Simulation summary

Formula	Method	Remark	Activation barrier relative to the adsorbed reactant [eV]
the reaction CH3C(C)(CH3)NH2* → CH3C(C)CH3* + NH2* on Mo(110)	optB88-vdW//rev-vdW-DF2	the same calculation in rev-vdW-DF2 missed its lab check	0.62